We ran GW (G₀W₀@r2SCAN) on BaCaCdAs2 (Cmc21, #36) and found that its theoretical energy gap is 1.33 eV.

We ran WC on Zn6TiO8 (Fm-3m, #225) (+0.75% uniaxial strain along [111]) and found that its volume per atom is 10.4 A^3/atom.

When LiAg4F5 (I4/m, #87) is calculated with vdW-DF-cx, the heat of formation is -1.54 eV per atom.

We ran DFT (r2SCAN) on Mo2TiSi3 (Amm2, #38) (-1.5% uniaxial strain along [010]) and found that its electronic density of states near the Fermi level (within about 0.2 eV) is 0.134 states/eV per atom, its elastic strain energy is 3.188 meV/atom and its axial stress under uniaxial loading (tensile positive) is -4.910 GPa.

As measured, unstrained Ba2GeO4 (orthorhombic, Pnma) has a refractive index of 1.83 (at 589 nm, least principal value). We ran DFT (PBEsol) on Ba2GeO4 (Fddd, #70) (on the lattice of Ba2SiO4) and found that its lowest zone-center optical phonon frequency (negative if imaginary) is 31.69 cm^-1, its relative permittivity εr (electronic contribution, averaged over directions) is 3.601 and its long-wavelength index of refraction (isotropic average) is 1.898.

When Sr4SiGeO8 (F222) (+1.5% shear strain between [100] and [001]) is calculated with r2SCAN+SOC, the elastic strain energy is 0.293 meV/atom and the τ is 0.403 GPa.

We ran DFT (PBEsol) on TaNb2Bi3 (I41md, #109) and found that its volume per atom is 22.4 A^3/atom.

We ran LDA (VWN) on Ce2O2Te (P-3m1, #164) and found that its net magnetization is 0.38 μB/atom.

We ran DFT (r2SCAN) on Fe2Co (Fd-3m, #227) (remark: doubtful) and found that its volume per atom is 12.1 A^3/atom.

When VTaCN (P31m, #157) is calculated with SOGGA (remark: doubtful: it includes the strain energy of another functional's geometry), the heat of formation is -0.67 eV per atom.

We ran DFT (PBEsol) on NaLi3TiS4 (P-43m, #215) and found that its volume per atom is 22.4 A^3/atom.

We ran PBEsol+D3(BJ) on Lu2InSn3O6 (C2/m, #12) and found that its electronic density of states near the Fermi level (within about 0.4 eV) is 0.133 states/eV per atom.

When La3MgN (P4/mmm, #123) (on the lattice of La3ZnN) is calculated with DFT (r2SCAN), the ab-plane electron-phonon resistivity at room temperature is 45.74 μΩ-cm, the c-axis resistivity due to electron-phonon scattering at room temperature is 74.30 μΩ-cm, the λ is 0.900 and the electron mean free path λ (300 K) is 2.959 nm.

When PtAg3 (Pm-3m) (+2% uniaxial strain along [111]) is calculated with HSEsol (remark: doubtful: differences from other cells or methods may come from unequal k-meshes, smearings or other settings), the lowest zone-center optical phonon frequency (negative if imaginary) is 113.1 cm^-1.

When LaSc2Cu (P4mm, #99) is calculated with SevenNet-l3i5 (machine-learned potential) (remark: without LO-TO splitting), the maximum zone-center phonon frequency (no LO-TO splitting) is 185 cm^-1.

We ran DFT (r2SCAN) on HfZrTi2Si2 (Cm, #8) and found that its volume per atom is 17.3 A^3/atom.